formula & space group & case & theory & remark & calculated band gap [eV] \\
\hline
Ca$_{3}$La$_{2}$(11$\bar{2}$0) & R$\bar{3}$m, rhombohedral & 3.7 Å film & HISS & - & 0.00 \\
PuPt$_{2}$Si$_{2}$ & P4/nmm, tetragonal & - & HSE & not the ground state & 0.00 \\